DFT results

We ran HSE06+D3(BJ) on C<sub>6</sub>H<sub>6</sub>N<sub>2</sub>O<sub>2</sub>Te [#2] (at 1.5 GPa) (remark: doubtful) and found that its orientationally averaged effective hole mass (harmonic average) is 1.848 mₑ. When NaCoC<sub>4</sub>O<sub>4</sub> [#119] is calculated with BEEF-vdW, the orientationally averaged effective hole mass (harmonic average) is 3.251 mₑ.